Computed values

Compound, Space group, System, Theory, Remark, net magnetic moment μ [μB per atom]
NiCo3Rh8Mo4, "Cm, monoclinic", -, HSE06 hybrid DFT, -, 0.4
MnI3 (manganese(III) iodide), "P6_3/mcm, hexagonal", -, DFT-LDA, -, 1.0
Sn3VSe8, "P-3m1, trigonal", -, HSE06+D3(BJ), -, 0.1
BaReF6, R-3, -, vdW-DF, -, 0.4
Mn3ScS4, "R-3m, rhombohedral", -, WC, -, 0.0
PdPtFe6, "Fm-3m, cubic", -, AM05, -, 2.1
MnAl (manganese aluminum), "P4/mmm, tetragonal", -0.75% [001] uniaxial strain, MS-PBEl, -, 1.3
VZrS3Se, "Pm, monoclinic", -, HISS, "doubtful: the run may have ended in a false, metastable or unconverged electronic or spin state", 0.2